Calculated properties

With rev-vdW-DF2, we obtain for CH3CH on Mo(321) a shortest C–Mo bond length between adsorbate and surface of 2.17 Å, a shortest H–Mo bond length between adsorbate and surface of 2.00 Å, a d_max(C-H) within the adsorbate of 1.16 Å and a carbon–carbon bond length in the adsorbate of 1.52 Å.